{"formula": "monoclinic HfO2", "sg": "P21/c, No. 14", "case": "point defect Br_O, 3-coordinate O site, mean O–Hf bond length 2.08 Å, spin-only moments 0 μB (charge +5) and 1 μB (charge +4)", "xc": "DFT (r2SCAN)", "remark": "it has rearranged away from the named sites; one charge is never the lowest (negative U); an unsure charge correction; one charge would lose its carrier to a band; from an extrapolated curve; such values missed their lab check", "Franck–Condon relaxation energy in charge state +5 after a vertical transition from charge state +4 [eV]": 1.48, "Huang-Rhys parameter for charge state +5, from the relaxed geometry of charge state +4": 30}
{"formula": "4H-SiC", "case": "point defect Ir_i, spin magnetic moments of 1 and 0 μB in charge states +2 and +1, respectively, metastable in charge state +1", "xc": "DD-r2SCAN", "remark": "one charge is never the lowest (negative U); a lower electronic state was found; such values missed their lab check", "Franck–Condon relaxation energy in charge state +2 after a vertical transition from charge state +1 [eV]": 0.75, "Huang-Rhys parameter for charge state +2, from the relaxed geometry of charge state +1": 30, "effective phonon energy at charge +2, +2/+1 configuration coordinate [meV]": 22, "Franck–Condon relaxation energy in charge state +1 after a vertical transition from charge state +2 [eV]": 0.70, "Huang-Rhys parameter for charge state +1, from the relaxed geometry of charge state +2": 25, "effective phonon energy at charge +1, +2/+1 configuration coordinate [meV]": 25}
{"formula": "alpha-quartz SiO2", "sg": "P3221", "case": "Hf on Si's site next to a vacancy of O, net spin 0 μB at charge 0 and 1 μB at charge -1", "xc": "HISS", "remark": "the same atoms are lower as another defect; such values missed their lab check", "Franck–Condon relaxation energy in charge state 0 after a vertical transition from charge state -1 [eV]": 1.09, "Huang-Rhys parameter for charge state 0, from the relaxed geometry of charge state -1": 25, "effective phonon energy at charge 0, 0/-1 configuration coordinate [meV]": 34, "Franck–Condon relaxation energy in charge state -1 after a vertical transition from charge state 0 [eV]": 1.07, "Huang-Rhys parameter for charge state -1, from the relaxed geometry of charge state 0": 24, "effective phonon energy at charge -1, 0/-1 configuration coordinate [meV]": 35}
{"formula": "β-Si3N4", "case": "point defect Ge_Si, net magnetization 0 μB (q = 0), 1 μB (q = -1)", "xc": "hybrid DFT (HSE06)", "remark": "one charge is never the lowest (negative U); from an extrapolated curve; such values missed their lab check", "Franck–Condon relaxation energy in charge state -1 after a vertical transition from charge state 0 [eV]": 1.29, "Huang-Rhys parameter for charge state -1, from the relaxed geometry of charge state 0": 28}
{"formula": "α-Al2O3", "sg": "R-3c", "case": "interstitial Ir, net spin 1 μB at charge +2 and 0 μB at charge +1", "xc": "HISS", "remark": "such values missed their lab check", "Franck–Condon relaxation energy in charge state +2 after a vertical transition from charge state +1 [eV]": 2.06, "Huang-Rhys parameter for charge state +2, from the relaxed geometry of charge state +1": 69, "effective phonon energy at charge +2, +2/+1 configuration coordinate [meV]": 26, "Franck–Condon relaxation energy in charge state +1 after a vertical transition from charge state +2 [eV]": 2.04, "Huang-Rhys parameter for charge state +1, from the relaxed geometry of charge state +2": 61, "effective phonon energy at charge +1, +2/+1 configuration coordinate [meV]": 29}
{"formula": "wurtzite GaN", "sg": "P63mc, No. 186", "case": "(Li_Ga–Vac_N) defect complex, spin magnetic moments of 1 and 0 μB in charge states 0 and -1, respectively, metastable in charge state -1", "xc": "HISS", "remark": "one charge is never the lowest (negative U); such values missed their lab check", "Franck–Condon relaxation energy in charge state 0 after a vertical transition from charge state -1 [eV]": 1.04, "Huang-Rhys parameter for charge state 0, from the relaxed geometry of charge state -1": 42, "effective phonon energy at charge 0, 0/-1 configuration coordinate [meV]": 22, "Franck–Condon relaxation energy in charge state -1 after a vertical transition from charge state 0 [eV]": 1.11, "Huang-Rhys parameter for charge state -1, from the relaxed geometry of charge state 0": 40, "effective phonon energy at charge -1, 0/-1 configuration coordinate [meV]": 25}
{"formula": "diamond cubic Si", "sg": "Fd-3m", "case": "vacancy of Si next to a vacancy of Si, net spin 1 μB at charge -1 and 0 μB at charge -2", "xc": "DD-r2SCAN", "remark": "the spin is unsure; may be a broken-symmetry spin state; such values missed their lab check", "Franck–Condon relaxation energy in charge state -1 after a vertical transition from charge state -2 [eV]": 0.15, "Huang-Rhys parameter for charge state -1, from the relaxed geometry of charge state -2": 12, "effective phonon energy at charge -1, -1/-2 configuration coordinate [meV]": 12, "Franck–Condon relaxation energy in charge state -2 after a vertical transition from charge state -1 [eV]": 0.18, "Huang-Rhys parameter for charge state -2, from the relaxed geometry of charge state -1": 13, "effective phonon energy at charge -2, -1/-2 configuration coordinate [meV]": 14}
{"formula": "bixbyite In2O3", "sg": "Ia-3", "case": "Ni on In's site, on the In site with 6 O neighbours at a mean 2.18 Å, net spin 1 μB at charge 0 and 2 μB at charge -1", "xc": "DFT (r2SCAN)", "remark": "such values missed their lab check", "Franck–Condon relaxation energy in charge state 0 after a vertical transition from charge state -1 [eV]": 0.83, "Huang-Rhys parameter for charge state 0, from the relaxed geometry of charge state -1": 19, "effective phonon energy at charge 0, 0/-1 configuration coordinate [meV]": 39, "Franck–Condon relaxation energy in charge state -1 after a vertical transition from charge state 0 [eV]": 0.95, "Huang-Rhys parameter for charge state -1, from the relaxed geometry of charge state 0": 24, "effective phonon energy at charge -1, 0/-1 configuration coordinate [meV]": 35}
{"formula": "beta-Ga2O3", "case": "point defect Vac_Ga, 4-fold O-coordinated Ga site, mean distance 1.84 Å, total magnetic moment 2 μB for q = -1 and 1 μB for q = -2, metastable configuration for q = -1", "xc": "HISS", "remark": "one charge is never the lowest (negative U); such values missed their lab check", "Franck–Condon relaxation energy in charge state -1 after a vertical transition from charge state -2 [eV]": 1.43, "Huang-Rhys parameter for charge state -1, from the relaxed geometry of charge state -2": 35, "effective phonon energy at charge -1, -1/-2 configuration coordinate [meV]": 36, "Franck–Condon relaxation energy in charge state -2 after a vertical transition from charge state -1 [eV]": 1.53, "Huang-Rhys parameter for charge state -2, from the relaxed geometry of charge state -1": 34, "effective phonon energy at charge -2, -1/-2 configuration coordinate [meV]": 40}
{"formula": "C", "sg": "Fd-3m", "case": "Hg on C's site, net spin 1 μB at charge -1 and 0 μB at charge -2", "xc": "hybrid DFT (HSE06)", "remark": "such values missed their lab check", "Franck–Condon relaxation energy in charge state -1 after a vertical transition from charge state -2 [eV]": 0.12, "Huang-Rhys parameter for charge state -1, from the relaxed geometry of charge state -2": 3.2, "effective phonon energy at charge -1, -1/-2 configuration coordinate [meV]": 37, "Franck–Condon relaxation energy in charge state -2 after a vertical transition from charge state -1 [eV]": 0.12, "Huang-Rhys parameter for charge state -2, from the relaxed geometry of charge state -1": 3.2, "effective phonon energy at charge -2, -1/-2 configuration coordinate [meV]": 37}
{"formula": "zinc blende GaP", "case": "(O_P–Zn_Ga) defect complex, net magnetization 1 μB (q = -1), 0 μB (q = -2)", "xc": "hybrid DFT (HSE06)", "remark": "one charge is never the lowest (negative U); the pair isn't bound at some charges; such values missed their lab check", "Franck–Condon relaxation energy in charge state -1 after a vertical transition from charge state -2 [eV]": 1.21, "Franck–Condon relaxation energy in charge state -2 after a vertical transition from charge state -1 [eV]": 0.44}
{"formula": "monoclinic InGaZnO4", "sg": "P2/m, No. 10", "case": "(Hf_In–Vac_O) defect complex, ordered cations, In site: 6 O, ⟨d⟩ = 2.19 Å, O site: 1 Ga + 3 In, ⟨d⟩ = 2.15 Å, M = 0 μB (q = +3) and 1 μB (q = +2)", "xc": "DFT (r2SCAN)", "remark": "one charge is never the lowest (negative U); the pair isn't bound at some charges; from an extrapolated curve; such values missed their lab check", "Franck–Condon relaxation energy in charge state +2 after a vertical transition from charge state +3 [eV]": 0.80, "Huang-Rhys parameter for charge state +2, from the relaxed geometry of charge state +3": 37}